First-principles data

Crystal & Symmetry & System & Method & O p-orbital character of the CBM in the freestanding monolayer [%] \\
\hline
BOF & #29 & orbitals: B F O & r²SCAN+D4 & 0.0 \\
Na$_2$Hf(OH)$_6$ & #148 & orbitals: H Hf Na O & r²SCAN+rVV10 & 2 \\